Calculated properties

binary-encounter-Bethe (BEB) theory on Hartree-Fock orbitals with an ωB97M-V threshold predicts that gaseous NbO(OH)2 (name: dihydroxooxoniobium) (remark: not checked against measurements; Hartree-Fock's electronic state may differ from DFT's) has a Maxwellian-averaged ionization rate coefficient at an electron temperature of 2 eV of 2.5e-16 m³/s, a Maxwellian-averaged ionization rate coefficient at an electron temperature of 3 eV of 1.7e-15 m³/s, a Maxwellian-averaged ionization rate coefficient at an electron temperature of 5 eV of 1e-14 m³/s and a Maxwellian-averaged ionization rate coefficient at an electron temperature of 10 eV of 5.5e-14 m³/s.
r²SCAN gives tungsten silicide in I4/mmm (C11b, [100](013) shear, all other σij = 0) an E_strain at shear strain γ = 1.4% of 1.8 meV per atom, an E_strain at shear strain γ = 3.5% of 11.2 meV per atom, an E_strain at shear strain γ = 7% of 44.4 meV per atom, an E_strain at shear strain γ = 10.5% of 97.6 meV per atom, an E_strain at shear strain γ = 14% of 167.7 meV per atom and an E_strain at shear strain γ = 17.5% of 250.4 meV per atom.
ωB97M-V//PBE0-D3(BJ) predicts that the gas-phase reaction In(NH2)(NMe2)2 → In(NH2)(NMe2) + NMe2 (remark: not checked against measurements) has a ΔH_diss(298 K) of the bond of 236.0 kJ/mol, a ΔrG (298 K, 1 bar) of 185 kJ/mol, a ΔrG (500 K, 1 bar) of 147 kJ/mol and a ΔrG (700 K, 1 bar) of 110 kJ/mol.
ωB97M-V/SMD//B3LYP-D4 with 12 explicit outer waters gives [MoO₂(C₆H₅O)(OH)(H₂O)₂] in water (octahedral, singlet, ligand bound by 1 phenolic O; ligand, in any protonation state: phenolate) a total IAO charge on the outer water molecules of 0.16 e.
transition-state theory on optB88-vdW//r²SCAN+rVV10 gives the reaction HfCpCl3 → C5H4Cl3Hf* + H* (by C-H scission; HfCpCl3 = trichloro(cyclopentadienyl)hafnium) at a full inhibitor layer of acetic acid (bound by AcOH → C2H3O2* + ½ H2; 7.4 per nm²), less one molecule per cell, on pristine W(110) (cell footprint 1.48 nm², gas pressure set to 10 Pa) (remark: not checked against measurements; from a constrained structure, not a true saddle; the final products' energy is unknown; with estimated vibrations) a log10(r_net / s⁻¹) per site at 150 °C, competing reactions neglected of -42.6, a log10(r_net / s⁻¹) per site at 250 °C, competing reactions neglected of -34.8 and a log10(r_net / s⁻¹) per site at 350 °C, competing reactions neglected of -29.5.
r²SCAN+rVV10 predicts that the reaction O-Ti(NMe2)3* + H2O → O-Ti(NMe2)2(OH)* + HNMe2 (co-reactant's ligand exchange; following O-H* + Ti(NMe2)4 → O-Ti(NMe2)3* + HNMe2; the grafted Ti is bonded to two O of the surface) on amorphous InGaZnO₄ with 6.9 OH groups per square nanometer (surface supercell of 1.16 nm²) (remark: not checked against measurements; one patch of a glass that a learned potential made) has a binding energy before reaction (negative if bound) of -1.02 eV, an overall reaction energy, from separated reactants to separated products of 0.05 eV, a reaction energy for the lowest-energy site found, between separated reactants and separated products of -0.64 eV, a reaction energy excluding product desorption (separated reactants to adsorbed products) of -0.63 eV and an E_des of the gaseous product of 0.67 eV.
transition-state theory on HSE06-D3(BJ)//r²SCAN+rVV10 gives the reaction O-H* + HfCp(NMe2)3 → O-Hf(C5H5)(NMe2)2* + HNMe2 (HfCp(NMe2)3 = (cyclopentadienyl)tris(dimethylamido)hafnium) at a full inhibitor layer of methanethiol (bound by MeSH + OH* → CH3S* + H2O; 3.3 per nm²) on amorphous HfO2 with 6.7 OH per nm² (1.19 nm² cell, gas at 10 Pa) (remark: not checked against measurements; a spectator ligand has slipped on or left its metal; one patch of a glass that a learned potential made; the top may be a constrained point on the way into the layer; with estimated vibrations) a decadic logarithm of the rate coefficient in s⁻¹ for reaction out of the adsorbed state at 250 °C of -8.4.
PBEsol + a Boltzmann size-effect model gives half-Heusler MgNiSb (no grain boundaries, completely diffuse surface scattering, orientation average) (remark: not checked against measurements; its bulk resistivity comes from a calculation that missed its lab check) a square-wire resistivity at 295 K and 5 nm linewidth of 28.2 micro-ohm cm, a square-wire resistivity at 295 K and 10 nm linewidth of 18.0 micro-ohm cm, a square-wire resistivity at 295 K and 20 nm linewidth of 12.8 micro-ohm cm and a square-wire resistivity at 295 K and 50 nm linewidth of 9.78 micro-ohm cm.